First-principles data

At the r2SCAN meta-GGA level, ZrN (Fm3̄m, cubic) (uniaxial strain ⊥ (100), zero transverse strain) shows a d(Zr–N) of the most stretched bond at tensile strain ε = 0% of 2.293 Å, a d(Zr–N) of the most stretched bond at tensile strain ε = 1.2% of 2.321 Å, a d(Zr–N) of the most stretched bond at tensile strain ε = 3% of 2.362 Å, a d(Zr–N) of the most stretched bond at tensile strain ε = 6% of 2.431 Å and a d(Zr–N) of the most stretched bond at tensile strain ε = 9% of 2.499 Å.

At the HSE06 ΔSCF on r2SCAN+rVV10 geometries level, an F atom (bonded to N; one of 2 alike) of intact adsorbed NF3 on clean monoclinic HfO₂(001) surface (surface coverage 0.95 nm⁻²) (remark: its lab check passed, but had no case like this; the surface is metastable, as it has a lower form; at best metastable, as a reacted form is lower; less sure, as electrons probably drifted into a level that the hole pulls down) shows a F 1s binding energy (referenced to the vacuum level of the adsorbate-free surface, calibrated to one measured line) of 694.75 eV.

At the HSE06 hybrid DFT level, interstitial O in ordered Hf₀.₅Zr₀.₅O₂ (Pc, monoclinic) (spin magnetic moments of 0 and 1 μB in charge states +2 and +1, respectively, metastable in charge state +1) (remark: one charge is never the lowest (negative U); the carrier changes its orbital on the way; the host also self-traps holes; from an extrapolated curve; such barriers missed their lab check, and real ones can be far lower) shows an E_b (Marcus), hole capture, q = +1 of 0.22 eV.

At the TASK level, a complex of one oxygen vacancy and 2 fluorine atoms near the interface of orthorhombic-phase Hf₀.₅Zr₀.₅O₂(100) on amorphous Al₂O₃ (distance from interface 1 into the amorphous Al₂O₃: 0.7 Å) (remark: one site in one model; a metastable level in HSE06; the glass itself may hold the carrier; involves a charge at which the stack's own anions bond to each other; the same calculation in HSE06 missed its lab check) shows a position of the +2/+1 level above the valence-band top of orthorhombic Hf₀.₅Zr₀.₅O₂ of 0.83 eV.

According to HSE06 hybrid DFT, a Pd dopant on a Sn site in rutile SnO₂ (P4₂/mnm, tetragonal) (charge -1, spin 1/2, about C2h symmetry, nucleus: Sn with 6 O at 2.05 to 2.08 Å, 3.69 Å from the atom with the most spin, mean of 4 alike) (remark: the isotropic part lacks core polarization) has a smallest-magnitude principal value of the ¹¹⁹Sn hyperfine tensor of -30.9 MHz, an intermediate-magnitude principal value of the ¹¹⁹Sn hyperfine tensor of -31.4 MHz and a tin-119 hyperfine tensor eigenvalue with the largest absolute value of -35.1 MHz.

At the r2SCAN+rVV10 level, an Al atom (in CH3Al; bonded to C, and to 4 Mo of the surface) of reacted AlMeCl2 (split into CH3Al (on Mo) and 2 × Cl (on Mo)) on clean Mo(110) surface (surface coverage 0.89 nm⁻²) (remark: other products may be lower) shows a bond length d(Al-C) of 1.95 Å, a smallest r(Al–Mo) to a substrate atom of 2.59 Å, a maximum Al–Mo bond distance to the substrate of 3.01 Å and a perpendicular height above the outermost heavy atom of the adsorbate-free substrate of 2.1 Å.

According to RPBE on r2SCAN geometries, vacancy-assisted Ni migration in Ag (Fm3̄m, cubic) (substitutional on the Ag site, paired with V_Ag) (remark: the same calculation in r2SCAN missed its lab check on differences between solutes) has an activation energy of diffusion with equilibrium vacancies of 1.55 eV and an activation energy for diffusion with a frozen-in vacancy concentration of 0.91 eV.

At the HSE06 hybrid DFT level, an O vacancy with 2 N in place of 2 O beside it near the interface of amorphous Al2O3 on β-Ga2O3(-201) (distance from interface 1 into the amorphous Al₂O₃: 1.1 Å) (remark: one site in one model) shows a net spin polarization N↑ − N↓ in charge state -1 of 1 μB and a highest Hirshfeld atomic spin density, on Al, q = -1 of 0.35 μB.

At the rev-vdW-DF2 level, CH₃CH₂OH* → CH₃CH₂O* + H* on Ir(111) with 2.5 Me-amd per nm² (1.61 nm² cell, Me-amd: N,N'-dimethylacetamidinate) (remark: this method missed its lab check on clean surfaces' barriers; it binds differently on the clean surface; the clean surface's cell may differ in width) shows a transition-state destabilization relative to the clean surface, both energies referenced to the gas (positive = less stable) of -0.05 eV.

According to B3LYP-D4/C-PCM, the second saddle point on the aqueous OH⁻/N(CH₃)₄⁺ cleavage path of the Ge-Si bond of GeH₃-SiH₃ (cluster model of SiGe), OH⁻ attacking (3 further explicit waters, etchant at 1 mol/L, its parts already together, direct path with no adduct; at this point: H transfer) has an internuclear distance of the scissile Ge–Si bond to the leaving group of 4.165 Å and an imag. freq. (abs. value) of 1171 1/cm.

According to binary-encounter-Bethe (BEB) theory on Hartree-Fock orbitals with an ωB97M-V threshold, gaseous TeH(NCO) (name: hydrido(isocyanato)tellurium) (remark: this method missed its lab check) has a maximum total EI cross section of 8.98 Å².

At the r2SCAN meta-GGA level, an extra Ca atom in silicon-rich hydrogenated amorphous silicon nitride (SiN:H) with 13% H (charge +2, mean over cells' lowest sites) (remark: the glass is a bond-switching model) shows a total magnetic moment of 0.0 μB.

According to r2SCAN meta-GGA, an O atom (bonded to 2 In, 1 Ga and 1 Zn; 2.79 Å from the defect) at two interstitial H from a split H2 (charge 0; as one H on metal and a hydroxyl; the metals nearest to either H are Zn at 1.6 Å, Ga at 2.4 Å, Zn at 2.5 Å, Ga at 2.6 Å and Zn at 2.7 Å) in amorphous InGaZnO4 of low density (5.53 g/cm³) (remark: such values missed their lab check; a learned potential made the glass) has a ¹⁷O quadrupole coupling constant (C_Q) of 1.84 MHz and an electric field gradient asymmetry parameter of 0.45.

At the r2SCAN+rVV10 level, the reaction Si-O + H2S → Si-SH + H-O of one molecule with one Si-O bond in amorphous Si2N2O (at one 1.63 Å bond picked for a low transition state and for a low product, with the attacked Si bonded to 3 O and 1 N, and the leaving O to 2 Si at an angle of 120° to the bond) (remark: barely checked against measurements; a learned potential made the glass; probably about 0.2 eV too low, to judge by coupled cluster on molecules; the attacked bond doesn't fully break) shows a transition-state energy relative to the gas-phase molecule and pristine glass of 0.64 eV and an activation energy relative to the molecule's lowest-energy state next to the bond of 0.58 eV.

At the B3LYP-D4/C-PCM level, the first transition state in the aqueous cleavage of the Si-N bond of Si(OSiH3)2(NH2)-NHSiH3 (a cluster model of silicon oxynitride) by H2F3⁻ (3 further explicit waters, etchant at 1 mol/L, associative path; at this point: Si-F forms) shows an internuclear distance of the scissile Si–N bond to the leaving group of 1.686 Å, an imag. freq. (abs. value) of 76 1/cm, an internuclear distance of the nascent Si–F bond of 2.505 Å and an angle between the forming bond and the leaving-group bond of 78 degrees.

At the LC-ωPBE-D3(BJ)/SMD//B3LYP-D4 with no outer waters and a literature proton hydration energy level, the loss of H⁺ from [Pt(C₆H₅N₃)(H₂O)₃]²⁺ to form [Pt(C₆H₅N₃)(OH)(H₂O)₂]⁺ in aqueous solution (ligand, in any protonation state: benzotriazole) (remark: the same calculation in ωB97M-V/SMD missed its lab check; the method's mean absolute error on like measurements is 4.1 log units) shows a dissociation constant (pKa, 25 °C) of 0.3.

According to r2SCAN meta-GGA, a Ge dopant on a Pb site in orthorhombic PbZrO₃ (Wyckoff site 4g, coordinated by 4 O atoms, average bond length 2.50 Å) has a d_NN(Ge–O) at q = +2 of 1.80 Å, an off-center displacement of Ge (charge state +2) of 0.68 Å, a d_NN(Ge–O) at q = 0 of 1.97 Å, an off-center displacement of Ge (charge state 0) of 0.48 Å, a d_NN(Ge–O) at q = -2 of 2.03 Å and an off-center displacement of Ge (charge state -2) of 0.37 Å.

At the harmonic transition-state theory on r2SCAN+rVV10//rev-vdW-DF2 level, H loss from CoH(PF₃)₄* to give Co(PF₃)₄* and H* on the Si-terminated (111) facet of CoSi₂ already carrying 4.7 I adatoms per nm² (1.49 nm² of surface per periodic cell) (remark: the same calculation in rev-vdW-DF2 missed its lab check on clean surfaces' barriers; may be too fast, as any rise to the separated fragments isn't counted) shows a log10 of the forward rate constant in s⁻¹ at 200 °C of 4.4, a log10 of the forward rate constant in s⁻¹ at 300 °C of 5.8, a log10 of the forward rate constant in s⁻¹ at 400 °C of 6.8 and a log10(s_r) at 300 °C, with s_r the reactive sticking coefficient without blocking by the layer of -7.3.

According to binary-encounter-Bethe (BEB) theory on G0W0 levels//ωB97X-D3(BJ), gaseous RuBr2(CO)3 (name: dibromotricarbonylruthenium) (remark: not checked against measurements) has a σ_ion (total, electron impact, 10 eV) of 0.303 Å², a σ_ion (total, electron impact, 12 eV) of 1.81 Å², a σ_ion (total, electron impact, 15 eV) of 4.82 Å², a σ_ion (total, electron impact, 20 eV) of 9.27 Å², a σ_ion (total, electron impact, 30 eV) of 16.1 Å² and a σ_ion (total, electron impact, 50 eV) of 21.6 Å².

According to r2SCAN meta-GGA, an O atom (bonded to 1 In and 2 Ga; 2.50 Å from the defect) at an O vacancy holding one H (charge +1; as H on metal; the missing O was bonded to 1 In, 1 Ga and 1 Zn; nearest metals Ga at 1.8 Å, Zn at 1.9 Å, In at 2.3 Å, Ga at 3.2 Å and Ga at 3.5 Å) in amorphous multicomponent oxide with In, Ga and Zn cations in a mole ratio of 3:2:1 (remark: such values missed their lab check; a learned potential made the glass) has a ¹⁷O quadrupole coupling constant (C_Q) of 5.66 MHz and an electric field gradient asymmetry parameter of 0.48.

At the HSE06 ΔSCF level, a Si atom (bonded to 1 H at 1.45 Å and 3 O at 1.61 to 1.71 Å; bonded to the added H; 1.2 Å into the amorphous SiO2 from the SiO2/Hf0.5Zr0.5O2 interface nearest the channel's lower face) at interstitial H (charge -1; 2.2 Å into the amorphous SiO2 from the SiO2/Hf0.5Zr0.5O2 interface nearest the channel's lower face) in a stack of (001) silicon with Hf₀.₅Zr₀.₅O₂ over an interlayer of SiO₂ (remark: atoms' shifts narrowly missed their lab check; one small model of the interface; the frozen core made Si's shifts 12% too large in test molecules; includes this model's interface dipole) shows a ΔE_B(Si 2p) referenced to the mean E_B inside the Si without the defect of 2.74 eV.

According to RPBE//r2SCAN+rVV10, the reaction H(g) + CH3* → CH4(g) (abstraction by a radical) at a surface Si atom on 3C-SiC(001) (2×1), H-covered apart from the site (Si-H at a neighbouring site, 1.52 nm² periodic surface cell) (remark: r2SCAN+rVV10 missed its lab check on barriers; a higher saddle may lie on the way) has a transition state energy with respect to the isolated reactants of 0.68 eV and an E_a,rev (from adsorbed products) of 2.29 eV.

At the rev-vdW-DF2 level, a single Ta adatom on Ru(0001), with a full layer of H in fcc hollows (remark: the same calculation in r2SCAN+rVV10 missed its lab check on barriers; the adatom is metastable, as it's lower once it enters or rearranges the surface; it may sink or react before it hops) shows a ΔE_hop, easy direction of 0.626 eV.

At the HSE06 ΔSCF level, a Ga atom (bonded to 4 O at 1.91 to 2.08 Å and 1 N at 2.04 Å; bonded to the added N; 1.0 Å into the amorphous In3GaZn2O8 from the interface) at an O vacancy with added N (charge +1; 0.1 Å into the amorphous In3GaZn2O8 from the interface) in a stack of a-Al₂O₃-coated a-In₃GaZn₂O₈ (remark: atoms' shifts narrowly missed their lab check; one small model of the interface) shows a Ga 2p CLS vs. the same atom with the defect absent of 0.19 eV.

At the r2SCAN+rVV10 level, one HCl molecule in amorphous SiO2 of ordinary density, built by bond switching (at one cell's bottleneck, in a ring of 9 Si and 9 O atoms, centred 1.92 Å from the nearest atom of the undisturbed glass, closest contact H to O 2.20 Å, at the transition state) (remark: the glass is a bond-switching model) shows a harmonic vibrational frequency of the guest's highest mode with the glass atoms frozen of 2950 1/cm, a 2nd largest harmonic wavenumber of the guest species with the host immobilized of 440 1/cm, a 3rd highest harmonic vibrational wavenumber of the guest in the rigid glass of 290 1/cm, an ω_harm of the guest (4th highest mode, fixed host) of 230 1/cm and an ω_harm of the guest (5th highest mode, fixed host) of 130 1/cm.

At the r2SCAN meta-GGA level, an O atom (neighbours Ga at 1.84 Å (which has 4 O), In at 2.15 Å (5 O), In at 2.16 Å (6 O); 3.11 Å from the defect) at an O vacancy with one H 2.1 Å away (charge -1; as H on metal; the missing O was bonded to 2 In and 1 Ga; the metals nearest to the vacant site are Ga at 1.5 Å, In at 1.7 Å, In at 2.3 Å, Ga at 3.8 Å and In at 3.9 Å) in amorphous In-Ga-Zn oxide (In:Ga:Zn = 2:1:1) (remark: such values missed their lab check; a learned potential made the glass; metals trap two of the electrons, and in HSE06 such forms are almost never as stable as charge +1) shows a ¹⁷O quadrupole coupling constant (C_Q) of -4.01 MHz and an electric field gradient asymmetry parameter of 0.77.

At the HSE06 ΔSCF on r2SCAN+rVV10 geometries level, a Ti atom (in C8H19O3Ti; bonded to 3 O, and to 2 O of the surface) of the adsorbed product of the step O-Ti(OtBu)3* + H2O → O-Ti(OH)(OtBu)2* + tBuOH (earlier: Ti(OtBu)4 binds at O-H and loses OtBu as tBuOH) on hydroxylated anatase TiO2(001), with 4.7 terminal OH per nm² (coverage 0.78 per nm²) (remark: its lab check passed, but had no case like this; the real surface's full reconstruction is left out; its calibration, in a metal, may not carry over; the product may have lower forms; less sure for a transition metal in a compound) shows a Ti 2p3/2 binding energy (referenced to the vacuum level of the adsorbate-free surface, calibrated to one measured line) of 463.12 eV.

At the RPBE on rescaled r2SCAN geometries level, Br bound to the Os vacancy in OsAl (Pm3̄m, cubic) (Br coordination: 8 Al + 6 Os) (remark: not checked against measurements; the small cell strains the interstitial, raising its energy) shows an interstitial Br–vacancy binding energy without zero-point correction (positive = attractive) of 5.71 eV and a zero-point-corrected vacancy binding energy E_bind of interstitial Br (ZPE from r2SCAN, positive when binding is favorable) of 5.74 eV.

At the r2SCAN meta-GGA level, an O atom (bonded to 1 In, 1 Ga and 2 Zn; 3.45 Å from the defect) at an O vacancy (charge 0; the missing O was bonded to 2 In and 1 Zn; nearest metals In at 1.7 Å, In at 2.2 Å, Zn at 2.4 Å, In at 3.0 Å and In at 3.1 Å) in amorphous multicomponent oxide with In, Ga and Zn cations in a mole ratio of 2:1:3 (remark: such values missed their lab check; a learned potential made the glass) shows a ¹⁷O quadrupole coupling constant (C_Q) of 2.46 MHz and an electric field gradient asymmetry parameter of 0.71.

According to r2SCAN meta-GGA, O vacancy with 2 added H atoms near the amorphous ZrO₂/amorphous SiO₂ interface (distance from interface 1 into the amorphous ZrO₂: 0.3 Å) (remark: one site in one model; not checked against measurements) has an energy released on binding 2 free H atoms at constant charge +1 of 4.67 eV, an energy released on binding 2 free H atoms at constant charge 0 of 5.37 eV, an energy released on binding 2 free H atoms at constant charge -1 of 5.45 eV, an energy released on binding 2 free H atoms at constant charge -2 of 5.80 eV and a binding energy of 2 H relative to free atoms (positive = bound), with the Fermi level at the conduction band minimum of amorphous ZrO₂ of 5.80 eV.

At the r2SCAN + transition-state theory with a kT/h prefactor level, an O vacancy close to the interface between Al₂O₃ and 4H-SiC(0001) (5.4 Å into the amorphous Al2O3 from interface 1, the Si face, (0001), of 4H-SiC against Al2O3, total charge +1, reaction: H in the O vacancy → the vacancy + H on a nearby anion) (remark: one path at one site in one model; not checked against measurements) shows a log10(k_f/s⁻¹) with zero-point energy correction at 125 °C of -15.4 and a log10(k_f/s⁻¹) with zero-point energy correction at 400 °C of -3.6.

According to HSE06 at r2SCAN's lattice, a Na dopant on an In site in bixbyite In₂O₃ (Ia3̄, cubic) (charge 0, C2 symmetry, local vibrational mode: the only one, mainly a stretch of O-O) (remark: its lab check passed, but had no case like this) has a harmonic frequency ω of 901 1/cm.